Calculated properties

4H-SiC in P63mc, Cl on C's site next to Ti on Si's site, in its lowest form at each charge by r2SCAN (remark: not checked against measurements) → minimum eigenvalue of the elastic dipole tensor P(q = +3), electron chemical potential at the VBM (positive for a defect that expands the host) 1.0 eV, middle eigenvalue of the elastic dipole tensor, charge state +3, E_F at the valence band maximum (positive for lattice expansion) 31.3 eV, largest eigenvalue of the defect force-dipole tensor at charge +3, with the Fermi level at the valence band edge (positive when the defect expands the lattice) 31.3 eV